Computed values

compound  system  theory  remark  contact hyperfine parameter for O-17 [MHz]  oxygen-17 principal hyperfine parameter A of smallest magnitude [MHz]  intermediate-magnitude principal value of the ¹⁷O hyperfine tensor [MHz]  ¹⁷O hyperfine tensor eigenvalue of greatest magnitude [MHz]
a-InGaZnO (In:Ga:Zn = 2:3:1)  O atom (neighbours Ga at 1.88 Å (which has 4 O), In at 2.08 Å (6 O), In at 2.16 Å (5 O); 3.24 Å from the defect) at an O vacancy holding two H (charge +1; as H2; the missing O was bonded to 1 In, 2 Ga and 1 Zn; nearest metals Ga at 2.1 Å, Ga at 2.3 Å, In at 2.4 Å, Zn at 2.8 Å and Ga at 3.4 Å)  LAK on r²SCAN geometries  not checked against measurements; a learned potential made the glass; this form is never the stable one in HSE06  -102  -94.0  -94.0  -119
amorphous InGaZnO4 (cooled at 3 K/ps)  O atom (neighbours Zn at 1.92 Å (which has 4 O), In at 2.06 Å (6 O), In at 2.16 Å (6 O); 2.36 Å from the defect) at interstitial H (charge 0; as H on metal; nearest metals Zn at 1.7 Å, Ga at 2.1 Å, Ga at 2.6 Å, In at 2.9 Å and In at 3.3 Å)  LAK on r²SCAN geometries  a learned potential made the glass; the structure isn't a minimum in HSE06; this form is never the stable one in HSE06  -53.0  -27.0  -28.0  -104
a-InGaZnO (In:Ga:Zn = 2:1:2)  O atom (neighbours Ga at 1.91 Å (which has 4 O), Zn at 2.00 Å (4 O), Zn at 2.08 Å (4 O), In at 2.31 Å (5 O); 2.37 Å from the defect) at interstitial H (charge 0; as H on metal; nearest metals Zn at 1.7 Å, Zn at 2.0 Å, In at 3.1 Å, Ga at 3.1 Å and Zn at 3.3 Å)  LAK on r²SCAN geometries  a learned potential made the glass; the structure isn't a minimum in HSE06; this form is never the stable one in HSE06  -54.0  -28.0  -29.0  -105
a-InGaZnO (In:Ga:Zn = 1:1:2)  O atom (neighbours Ga at 1.80 Å (which has 4 O), In at 2.12 Å (4 O), Zn at 2.17 Å (4 O), Zn at 2.32 Å (4 O); 2.92 Å from the defect) at an O vacancy (charge +1; the missing O was bonded to 1 In and 2 Zn; nearest metals Zn at 2.0 Å, Zn at 2.3 Å, In at 2.3 Å, Ga at 3.3 Å and Ga at 3.5 Å)  LAK on r²SCAN geometries  not checked against measurements; a learned potential made the glass; it may ionize in a larger cell; this form is never the stable one in HSE06  -55.9  -47.0  -47.4  -73.4
amorphous In-Ga oxide (In:Ga = 1:5)  O atom (neighbours Ga at 1.85 Å (which has 4 O), Ga at 1.85 Å (4 O), In at 2.13 Å (4 O); 2.86 Å from the defect) at an O vacancy (charge +1; the missing O was bonded to 1 In and 2 Ga; nearest metals Ga at 1.8 Å, In at 2.0 Å, Ga at 2.5 Å, Ga at 3.4 Å and Ga at 3.5 Å)  LAK on r²SCAN geometries  not checked against measurements; a learned potential made the glass  -85.0  -74.0  -75.0  -107
amorphous indium gallium oxide with an atomic In:Ga ratio of 1:2  O atom (neighbours Ga at 1.79 Å (which has 3 O), In at 2.12 Å (5 O), In at 2.22 Å (7 O); 2.72 Å from the defect) at an O vacancy (charge +1; the missing O was bonded to 2 Ga; nearest metals Ga at 1.7 Å, Ga at 1.9 Å, Ga at 2.6 Å, In at 3.3 Å and In at 3.6 Å)  LAK on r²SCAN geometries  not checked against measurements; a learned potential made the glass; this form is never the stable one in HSE06  -49.1  -34.5  -34.7  -78.1
a-InGaZnO (In:Ga:Zn = 2:1:1)  O atom (neighbours Ga at 1.89 Å (which has 4 O), Zn at 1.90 Å (3 O), Ga at 1.93 Å (4 O); 2.42 Å from the defect) at an O vacancy (charge +1; the missing O was bonded to 1 In, 2 Ga and 1 Zn; nearest metals Ga at 1.8 Å, Ga at 1.9 Å, In at 2.2 Å, Zn at 2.2 Å and In at 3.7 Å)  LAK on r²SCAN geometries  not checked against measurements; a learned potential made the glass; this form is never the stable one in HSE06  -60.2  -52.0  -52.2  -76.4
amorphous indium gallium oxide with an atomic In:Ga ratio of 1:1  O atom (neighbours Ga at 1.83 Å (which has 3 O), In at 2.24 Å (6 O), In at 2.36 Å (7 O), In at 2.59 Å (6 O); 2.9 Å from the defect) at an O vacancy (charge +1; the missing O was bonded to 1 In and 2 Ga; nearest metals Ga at 1.7 Å, Ga at 1.7 Å, In at 2.6 Å, In at 3.6 Å and In at 3.9 Å)  HSE06 on r²SCAN geometries  not checked against measurements; a learned potential made the glass; this form is never the stable one in HSE06  -41.4  -20.7  -21.0  -82.7
amorphous gallium zinc oxide with an atomic Ga:Zn ratio of 1:1  O atom (neighbours Ga at 1.79 Å (which has 3 O), Zn at 1.89 Å (4 O), Zn at 1.91 Å (5 O); 2.78 Å from the defect) at an O vacancy (charge +1; the missing O was bonded to 2 Ga and 1 Zn; nearest metals Ga at 1.7 Å, Ga at 1.9 Å, Zn at 2.6 Å, Zn at 2.8 Å and Ga at 3.3 Å)  HSE06 on r²SCAN geometries  not checked against measurements; a learned potential made the glass; it may ionize in a larger cell; this form is never the stable one in HSE06  -44.7  -35.0  -35.5  -63.7
a-InGaZnO (In:Ga:Zn = 2:1:3)  O atom (neighbours Ga at 1.86 Å (which has 3 O), Ga at 1.88 Å (4 O), In at 2.13 Å (5 O), In at 2.49 Å (5 O); 3.24 Å from the defect) at an O vacancy holding one H (charge 0; as H on metal; the missing O was bonded to 1 In and 3 Zn; nearest metals Zn at 1.9 Å, Zn at 2.2 Å, In at 2.2 Å, Zn at 2.4 Å and Zn at 3.2 Å)  DFT-r2SCAN  not checked against measurements; a learned potential made the glass; it may ionize in a larger cell; this form is never the stable one in HSE06  -77.0  -68.4  -68.6  -94.0
amorphous gallium zinc oxide with an atomic Ga:Zn ratio of 1:5  O atom (neighbours Ga at 1.84 Å (which has 3 O), Ga at 1.85 Å (4 O), Zn at 1.99 Å (4 O), Zn at 2.47 Å (5 O); 2.96 Å from the defect) at an O vacancy (charge +1; the missing O was bonded to 2 Ga and 1 Zn; nearest metals Ga at 1.6 Å, Ga at 1.9 Å, Zn at 2.2 Å, Zn at 3.0 Å and Zn at 3.4 Å)  DFT-r2SCAN  not checked against measurements; a learned potential made the glass; the structure isn't a minimum in HSE06; this form is never the stable one in HSE06  -26.7  -16.2  -16.3  -47.5
glassy Ga2O3  O atom (neighbours Ga at 1.85 Å (which has 3 O), Ga at 1.87 Å (5 O), Ga at 1.99 Å (6 O); 2.9 Å from the defect) at an O vacancy holding one H (charge 0; as H on metal; the missing O was bonded to 3 Ga; nearest metals Ga at 1.6 Å, Ga at 1.8 Å, Ga at 2.0 Å, Ga at 3.2 Å and Ga at 3.4 Å)  LAK on r²SCAN geometries  not checked against measurements; a learned potential made the glass; this form is never the stable one in HSE06  -54.2  -41.7  -42.0  -78.8
amorphous gallium zinc oxide with an atomic Ga:Zn ratio of 5:1  O atom (neighbours Ga at 1.82 Å (which has 3 O), Ga at 1.91 Å (5 O), Zn at 1.97 Å (5 O); 2.67 Å from the defect) at an O vacancy holding one H (charge 0; as H on metal; the missing O was bonded to 2 Ga and 1 Zn; nearest metals Ga at 1.7 Å, Ga at 1.8 Å, Zn at 2.4 Å, Ga at 2.9 Å and Ga at 3.1 Å)  DFT-r2SCAN  not checked against measurements; a learned potential made the glass; this form is never the stable one in HSE06  -27.8  -14.8  -15.5  -53.1
a-InGaZnO (In:Ga:Zn = 1:4:1)  O atom (neighbours Ga at 1.87 Å (which has 4 O), Ga at 1.91 Å (4 O), Ga at 1.95 Å (4 O); 2.6 Å from the defect) at an O vacancy (charge +1; the missing O was bonded to 3 Ga; nearest metals Ga at 1.7 Å, Ga at 2.0 Å, Ga at 2.1 Å, Ga at 2.8 Å and Ga at 3.4 Å)  LAK on r²SCAN geometries  not checked against measurements; a learned potential made the glass; this form is never the stable one in HSE06  -45.0  -36.9  -37.0  -61.1
amorphous indium zinc oxide with an atomic In:Zn ratio of 1:3  O atom (neighbours Zn at 1.96 Å (which has 4 O), Zn at 1.99 Å (5 O), Zn at 2.00 Å (4 O), In at 2.34 Å (6 O); 3.44 Å from the defect) at an O vacancy (charge +1; the missing O was bonded to 2 In and 2 Zn; nearest metals Zn at 1.8 Å, Zn at 2.3 Å, In at 2.4 Å, In at 2.6 Å and Zn at 2.8 Å)  DFT-r2SCAN  not checked against measurements; a learned potential made the glass; it may ionize in a larger cell; this form is never the stable one in HSE06  -43.6  -35.5  -35.8  -59.5
a-InGaZnO (In:Ga:Zn = 4:1:1)  O atom (neighbours Zn at 1.94 Å (which has 4 O), In at 2.11 Å (5 O), In at 2.17 Å (6 O), In at 2.17 Å (6 O); 2.59 Å from the defect) at interstitial H (charge 0; as H on metal; nearest metals Zn at 1.7 Å, In at 2.7 Å, In at 2.7 Å, In at 2.8 Å and In at 3.0 Å)  HSE06 on r²SCAN geometries  a learned potential made the glass; this form is never the stable one in HSE06  -20.2  -10.4  -10.8  -39.5
a-InGaZnO (In:Ga:Zn = 3:1:2)  O atom (neighbours Zn at 2.00 Å (which has 4 O), Zn at 2.05 Å (4 O), In at 2.11 Å (5 O), In at 2.20 Å (5 O); 2.52 Å from the defect) at interstitial H (charge 0; as H on metal; nearest metals Zn at 1.9 Å, In at 2.1 Å, In at 2.4 Å, Zn at 2.8 Å and In at 3.3 Å)  HSE06 on r²SCAN geometries  a learned potential made the glass; the structure isn't a minimum in HSE06; this form is never the stable one in HSE06  -24.0  -4.8  -5.2  -62.2
a-InGaZnO (In:Ga:Zn = 4:2:3)  O atom (neighbours Ga at 1.84 Å (which has 3 O), Zn at 1.97 Å (4 O), In at 2.11 Å (5 O), In at 2.63 Å (6 O); 2.82 Å from the defect) at an O vacancy (charge +1; the missing O was bonded to 1 In, 1 Ga and 1 Zn; nearest metals Ga at 1.7 Å, In at 2.0 Å, Zn at 2.3 Å, In at 3.2 Å and Zn at 3.4 Å)  DFT-r2SCAN  not checked against measurements; a learned potential made the glass; this form is never the stable one in HSE06  -19.6  -8.9  -9.2  -40.6
a-InGaZnO (In:Ga:Zn = 5:1:3)  O atom (neighbours Zn at 1.92 Å (which has 4 O), Zn at 2.10 Å (4 O), In at 2.12 Å (5 O), In at 2.29 Å (4 O); 2.8 Å from the defect) at an O vacancy (charge +1; the missing O was bonded to 3 In and 1 Zn; nearest metals In at 1.9 Å, In at 2.1 Å, In at 2.7 Å, Zn at 2.7 Å and In at 3.6 Å)  HSE06 on r²SCAN geometries  not checked against measurements; a learned potential made the glass; it may ionize in a larger cell; this form is never the stable one in HSE06  -51.1  -41.7  -42.0  -69.6
amorphous In-Ga-Zn oxide (In:Ga:Zn = 3:2:1)  O atom (neighbours In at 2.07 Å (which has 4 O), In at 2.11 Å (4 O), In at 2.29 Å (6 O); 3.65 Å from the defect) at an O vacancy (charge +1; the missing O was bonded to 1 In, 2 Ga and 1 Zn; nearest metals In at 2.0 Å, Ga at 2.0 Å, Zn at 2.5 Å, Ga at 2.5 Å and Ga at 3.5 Å)  HSE06 on r²SCAN geometries  not checked against measurements; a learned potential made the glass; this form is never the stable one in HSE06  -26.1  -11.0  -11.4  -56.0
amorphous gallium zinc oxide with an atomic Ga:Zn ratio of 2:1  O atom (neighbours Ga at 1.85 Å (which has 4 O), Ga at 1.85 Å (4 O), Ga at 1.95 Å (4 O); 2.75 Å from the defect) at an O vacancy (charge +1; the missing O was bonded to 3 Ga; nearest metals Ga at 1.8 Å, Ga at 1.9 Å, Ga at 2.7 Å, Ga at 3.4 Å and Zn at 3.4 Å)  DFT-r2SCAN  not checked against measurements; a learned potential made the glass; this form is never the stable one in HSE06  -75.1  -66.9  -67.2  -91.1
a-InGaZnO (In:Ga:Zn = 1:3:2)  O atom (neighbours Ga at 1.88 Å (which has 4 O), Zn at 2.05 Å (4 O), Zn at 2.10 Å (5 O), Zn at 2.14 Å (5 O); 2.47 Å from the defect) at an O vacancy (charge +1; the missing O was bonded to 3 Ga; nearest metals Ga at 1.7 Å, Ga at 1.7 Å, Zn at 3.1 Å, Ga at 3.3 Å and Zn at 3.3 Å)  HSE06 on r²SCAN geometries  not checked against measurements; a learned potential made the glass; this form is never the stable one in HSE06  -49.2  -39.1  -39.5  -68.8
a-InGaZnO (In:Ga:Zn = 1:2:1)  O atom (neighbours Zn at 1.90 Å (which has 4 O), In at 2.15 Å (5 O), In at 2.16 Å (6 O); 5.32 Å from the defect) at an O vacancy holding one H (charge 0; as H on metal; the missing O was bonded to 1 In and 2 Ga; nearest metals Ga at 1.9 Å, Ga at 1.9 Å, Zn at 3.0 Å, Ga at 3.1 Å and Ga at 3.2 Å)  DFT-r2SCAN  not checked against measurements; a learned potential made the glass; this form is never the stable one in HSE06  -69.9  -60.2  -60.6  -88.9
a-InGaZnO (In:Ga:Zn = 1:1:4)  O atom (neighbours Zn at 1.95 Å (which has 4 O), Zn at 1.98 Å (5 O), Zn at 2.03 Å (5 O), Zn at 2.12 Å (4 O); 2.5 Å from the defect) at interstitial H (charge 0; as H on metal; nearest metals Zn at 1.7 Å, Zn at 2.0 Å, Zn at 3.0 Å, Zn at 3.2 Å and In at 3.3 Å)  HSE06 on r²SCAN geometries  a learned potential made the glass; the structure isn't a minimum in HSE06; this form is never the stable one in HSE06  -32.7  -6.2  -6.4  -85.6